Formula, Case, Theory, Shortest distance from the molecule's Ta to an inhibitor's H [Å], z-position of the precursor Ta relative to the top heavy atom of the undisturbed layer [Å], Adsorbate net charge from Bader analysis [e]
bare Ru(0001), "TaCl5 adsorbed on a full inhibitor layer of butanethiol (bound by BuSH → C4H9S* + ½ H2; 5.7 per nm²), 1.57 nm² cell", r²SCAN+rVV10, 2.59, 2.7, -0.33